[r²SCAN on r²SCAN+rVV10 geometries] β-Si3N4(0001) with 6.0 NH2 and 6.0 NH per nm², O atom (in a molecule with no bond to the surface; bonded to H and C; donating an H bond to N) of intact adsorbed HCOOH, coverage 0.67 per nm²: ground-state Bader charge of O = -1.25 e, QTAIM charge of O in the presence of the core hole, including the hole's charge = -0.71 e, ΔN_Bader of the adsorbate (core-hole state minus ground state, overestimates charge transfer) = 0.17
[PBE0-D3(BJ)//ωB97X-D3(BJ)] the product complex of the gas-phase ligand exchange PtF6 + AlH3 → PtHF5 + AlH2F, triplet (remark: not checked against measurements; strong spin-orbit coupling is left out): relative enthalpy at 298 K (vs. separated reactants) = -666.8 kJ mol⁻¹
[rev-vdW-DF2//r²SCAN+rVV10] Ge(100)-(2×1):H,SH in which every dimer carries one SH and one H and every SH sits on the same side of the row, etch step (*Ge)2(*GeH)Ge(SH) + HF(g) + HF(g) → (*Ge)2(*GeH)GeF + HF(g) + H2S(g) (HF replacing SH, with a second HF as the proton's relay), at a site where one Ge atom starts bonded to S at 2.26, Ge at 2.45, Ge at 2.46, Ge at 2.50 Å, 1.28 nm² cell (remark: not checked against measurements): total adsorption energy of both molecules before reaction, negative if bound = -0.83 eV, reaction energy at infinite separation of both reactants and products = 0.15 eV, energy of reaction from the isolated reactants to the adsorbed products, without desorption = -0.53 eV, energy to desorb both gaseous products = 0.68 eV
[harmonic transition-state theory on r²SCAN+rVV10//rev-vdW-DF2] reaction C6H6* → CHCHCHCHCHCH* on Al-terminated γ-TiAl(110) (remark: the same calculation in rev-vdW-DF2 missed its lab check on barriers; the slab's lower magnetic state isn't used): log10 of the forward rate constant in s⁻¹ at 200 °C = -1.4, log10 of the forward rate constant in s⁻¹ at 300 °C = 0.6, log10 of the forward rate constant in s⁻¹ at 400 °C = 2.1, log10 of the reverse rate coefficient in s⁻¹ at 300 °C = 3.8, log10 of the reaction probability per gas-surface collision at 300 °C = -10.4
[HISS] fluorine-on-oxygen substitutional defect in InGaZnO₄ (amorphous, 3 K/ps cooling), at an O site originally bonded to Ga at 1.84 Å, In at 2.06 Å, In at 2.12 Å (remark: a learned potential made the glass; not checked against measurements; one site in one model): energy change on filling the oxygen vacancy from ½F₂ (charge 0 before and +1 after, Fermi level at the conduction band edge, negative if favourable) = -4.27 eV, energy change on filling the oxygen vacancy from ½F₂ (charge +2 before and +1 after, Fermi level at the conduction band edge, negative if favourable) = -5.24 eV
[r²SCAN+rVV10] SrTiO₃ (perovskite, 4 f.u. cell, 3 Ba in place of Sr), lowest arrangement found, (111) film clamped to the lattice of SrRuO3, space group Pm (remark: not checked against measurements; for one orientation of the dopants): maximum displacement of oxygen atoms from their ideal sites = 0.04 angstrom
[r²SCAN+rVV10] Mo(C₆H₆)₂ on an otherwise clean Mo(110) surface, coverage 0.89 per nm², intact (remark: partly dissociated, with a bond stretched by over 18%; at best metastable, as a reacted form is lower in r2SCAN+rVV10): shortest bond from adsorbed Mo to substrate Mo = 2.79 angstrom, minimum C-Mo distance between adsorbate C and surface Mo = 2.15 angstrom, minimum H-Mo distance between adsorbate H and surface Mo = 1.88 angstrom, largest change in Mo–C bond distance upon adsorption = 1.151 angstrom, largest change in C–H bond distance upon adsorption = 0.159 angstrom, largest change in d(C–C) from the free to the adsorbed molecule = 0.081 angstrom
[ωB97M-V/SMD//B3LYP-D4] intermediate formed during Si–O scission of Si(OH)₂F-OSi(OH)₃ (SiO₂ model cluster) by OH⁻ in water, no further explicit waters, etchant at 1 mol/L, associative path; at this point: adduct: WBI of the Si–O bond to the leaving group = 0.53, IAO charge on the central Si atom = 1.91 e, IAO-derived partial atomic charge on the O being displaced = -1.06 e